Simulation summary

Formula	System	Functional	Remark	Result
bare NiAl(110)	surface Ni atom (bonded to 6 Al and 4 Ni, and to Mo of the adsorbate; 0.2 Å below the adsorbate-free surface's top heavy atom) beside intact adsorbed MoOCl4, coverage 1.08 per nm²	PBEsol ΔSCF on r²SCAN+rVV10 geometries	its lab check passed, but had no case like this; may be in another magnetic state; at best metastable, as a reacted form is lower	core-level Ni 2p3/2 binding energy (from the Fermi level, calibrated to one measured line) 852.82 eV; core-level Ni 2p3/2 binding-energy shift (relative to the substrate's own line) -0.05 eV
clean NiSi(010) slab (Miller indices referred to the Pnma cell with b shortest)	surface Ni atom (bonded to H and 5 Si, and to Ge of the adsorbate; 0.2 Å above the adsorbate-free surface's top heavy atom) beside reacted GeH4 (split into GeH3 (on Ni and Si) and H (on Si)), surface concentration Γ = 0.89 nm⁻²	PBEsol ΔSCF on r²SCAN+rVV10 geometries	its lab check passed, but had no case like this; the thin slab distorts; the surface is metastable, as it has a lower form; its calibration, in a metal, may not carry over; other products may be lower	core-level Ni 2p3/2 binding energy (from the Fermi level, calibrated to one measured line) 853.11 eV